formula & symmetry & system & theory & remark & result \\
\hline
tetragonal Cs3NbO4 & I-42m & - & LDA & doubtful: it includes the strain energy of another functional's geometry & ΔEf -2.40 eV atom⁻¹ \\
hexagonal indium antimonide & P-6m2 & on the lattice of InBi & PBEsol & - & mean density of states in a window of roughly ±0.2 eV centred on EF 0.561 states/eV per atom; average band velocity magnitude at EF 9.538 10⁵ m/s \\
tetragonal Ag2CoSiTe4 & I-42m & - & MACE-MPA-0 (machine-learned potential) & - & polycrystalline shear modulus in the Voigt-Reuss-Hill approximation 13.46 GPa; aggregate Young's modulus Y (VRH) 36.35 GPa; C11 50.63 GPa; C12 33.14 GPa; C13 35.46 GPa; C33 56.54 GPa \\
tetragonal CuIn2S4 & I-4 & - & r2SCAN & doubtful: it includes the strain energy of another functional's geometry & ΔEf -0.54 eV atom⁻¹ \\
K3TeO3F3 & R3 & +3% biaxial strain in the (0001) plane & PBEsol & - & calculated bandgap energy 2.59 eV \\
monoclinic CrZrN2 & C2/m & spins parallel & SOGGA & - & magnetic moment 0.54 μB per atom \\
rhombohedral NaTbS2 & R-3m & - & PBEsol+SOC & - & largest on-site spin moment 5.712 Bohr magnetons; maximum absolute site-resolved orbital moment m_orb 1.304 Bohr magnetons \\
monoclinic Ir7Al3 & C2/m & on the lattice of Pt7Al3 & PBEsol & - & mean density of states in a window of roughly ±0.2 eV centred on EF 0.715 states/eV per atom \\